## Cu (copper) (space group No. 225), Mn solute atom at the (100) surface, stepped (9 1̄ 1) surface without reconstruction, 11.4 Å terraces, steps parallel to [011], one first-layer Cu at the terrace center replaced by Mn for every 7.6 Å of step
RPBE on rescaled PBEsol geometries results
magnetic moment of Mn: 4.1 μB

## Ti₂N (dititanium nitride) (space group No. 136), Mn interstitial defect
DFT-r2SCAN results
magnetic moment of Mn: 0.93 μB
relaxation volume: 9.9 Å³
shortest Mn-Ti distance: 2.05 Å
shortest Mn-N distance: 2.10 Å